Compound & Symmetry & Theory & Shear modulus G [GPa] & Modulus of elasticity in tension [GPa] \\
\hline
Nb$_{2}$PdTe$_{6}$ & C2/m & r2SCAN+rVV10 & 17 & 43 \\